{"formula": "Mn₂Ca₂O₅", "sg": "Pbam, no. 55", "xc": "r2SCAN+U", "net magnetic moment [μB per atom]": 0.0}
{"formula": "RhYbSr₃O₆", "sg": "R-3c, no. 167", "xc": "DFT (r2SCAN)", "net magnetic moment [μB per atom]": 0.0}
{"formula": "RhGaMnO₆", "sg": "P4₂nm, no. 102", "xc": "r2SCAN+U", "net magnetic moment [μB per atom]": 0.1}
{"formula": "CaV4O10", "sg": "Pmm2", "xc": "r2SCAN+U", "net magnetic moment [μB per atom]": 0.0}
{"formula": "BaMnAsF", "sg": "P4/nmm", "xc": "DFT (r2SCAN)", "net magnetic moment [μB per atom]": 0.0}
{"formula": "cubic perovskite VBaO₃", "xc": "r2SCAN+U", "net magnetic moment [μB per atom]": 0.2}
{"formula": "Mn₅Ca₂Ba₇O₂₀", "sg": "R-3m, no. 166", "xc": "r2SCAN+U", "net magnetic moment [μB per atom]": 0.0}
{"formula": "NiNaH₃", "sg": "Pm-3m, no. 221", "xc": "DFT (r2SCAN)", "net magnetic moment [μB per atom]": 0.0}
{"formula": "C₁₆H₁₂MnN₂O₄", "sg": "P-1, no. 2", "xc": "r2SCAN+rVV10", "net magnetic moment [μB per atom]": 0.0}
{"formula": "V₃Sr₄O₁₀", "sg": "Immm, no. 71", "xc": "r2SCAN+U", "net magnetic moment [μB per atom]": 0.0}
{"formula": "BaGd2NiO5", "sg": "Immm", "xc": "r2SCAN+U", "net magnetic moment [μB per atom]": 0.0}
{"formula": "VBa₃O₅", "sg": "P4/ncc, no. 130", "xc": "r2SCAN+U", "net magnetic moment [μB per atom]": 0.0}
{"formula": "ZnNiF4", "sg": "Cmmm", "xc": "r2SCAN+U", "net magnetic moment [μB per atom]": 0.0}